First-principles data

r2SCAN run on Hf2MoTl in P4/mmm finished: energy of the cheapest swap of two unlike atoms = 1.47 eV
r2SCAN run on NiCuAl(10-10) surface in P3m1, without spin polarization finished: surface energy = 2.01 J/m²